Computed values

formula & space group & method & refractive index in the long-wavelength limit & optical permittivity ε_opt & n at 589 nm & long-wavelength Δn & birefringence at a wavelength of 589 nm & Vd \\
\hline
EuF6LaNa & P3 & r2SCAN shifted to the HSE06 gap & 1.57 & 2.47 & 1.60 & 0.009 & 0.018 & 17 \\